Calculated properties

At the r2SCAN+rVV10 level, a lanthanum scandate (100) (Pnma)/boron phosphide (110) (F-43m) stack shows an interfacial work of separation of 1.81 J/m², a smallest cross-interface atomic separation of 1.47 angstrom and an interface dipole barrier of -2.12 eV.
According to r2SCAN+rVV10, a nickel disilicide (110) (Fm-3m)/YRh2 (110) (Fd-3m) stack has an interfacial work of separation of 3.49 J/m², a smallest cross-interface atomic separation of 2.33 angstrom and a contact potential difference Φ(NiSi2) − Φ(YRh2) of 0.47 eV.
According to r2SCAN meta-GGA, largely disordered LaRe on amorphous HfO2 with 7 O/nm² between them (remark: a learned potential made the glass; this method failed its lab check) has an effective work function of the metal on the dielectric of 3.375 eV.
According to r2SCAN with HSE06 band edges, amorphous zirconia with a crystalline W3TiN4 overlayer, interfacial oxygen 4.5 nm⁻² (remark: a learned potential made the glass; doubtful) has a p-type barrier height of 3.41 eV.
According to r2SCAN+rVV10, a holmium monotelluride (100) (Fm-3m)/CaTi2O4 (001) (Cmcm) stack has an interfacial work of separation of 1.17 J/m², a smallest cross-interface atomic separation of 2.15 angstrom and a contact potential difference Φ(HoTe) − Φ(CaTi2O4) of 0.54 eV.
According to r2SCAN+rVV10 with HSE06 band edges, AlGaAs2 (001) (P-4m2) [zincblende (100)] contacted by nickel antimonide (10-11) (P63/mmc) (remark: this method failed a lab check: a barrier's change between two metals on one substrate) has an n-type barrier height of 0.84 eV and a p-type barrier height of 0.91 eV.
According to r2SCAN+rVV10, a SrN2O6 (100) (Pa-3)/germanium monosulfide (001) (Pnma) stack has an interfacial work of separation of 0.19 J/m², a smallest cross-interface atomic separation of 2.92 angstrom and an interface dipole barrier of 0.43 eV.
According to r2SCAN+rVV10 with HSE06 band edges, lithium peroxide (11-20) (P63/mmc) on top of TmNiSb (110) (F-43m) (remark: 4f levels left out) has a valence band step from TmNiSb to LiO of -3.32 eV and a conduction band step from TmNiSb to LiO of 0.66 eV.